* Sc2TiZn3 in Cmmm: DFT-r2SCAN density of states within about 0.2 eV of the Fermi level 0.582 states/eV per atom, spin polarisation near the Fermi level -13.56 %, largest spin moment on one atom 0.998 μB
* AgNCO in P2$_1$/m, #11, +2% isotropic strain within the (001) plane: r2SCAN+D3(BJ) longest distance from N to its first shell of neighbours 1.199 Å, strain normal to the (001) plane -1.716 %
* La2Pt2SbP in P3m1: DFT-PBEsol lowest optical phonon at the zone centre (negative if imaginary) 58.57 cm⁻¹
* CaRuZn in Imma: optB86b-vdW density of states within about 0.2 eV of the Fermi level 0.598 states/eV per atom
* SrMgC2O6 in R-3: DFT-r2SCAN formation energy -2.36 eV/atom
* TaNbCN in Imm2: DFT-PBEsol (remark: without LO-TO splitting) highest zone-center phonon 630 cm-1
* ilmenite-type ZnTiO3 in R-3, +1.2% biaxial strain in the (0001) plane: r2SCAN+D3(BJ)-ATM static dielectric constant 25.7 [experiment: unstrained ZnTiO3 (ilmenite, R-3): static permittivity = 21 (ceramic, microwave, about 10 GHz)]
* PdRh$_2$Nb in P4/mmm, #123: DFT-r2SCAN formation energy -0.49 eV/atom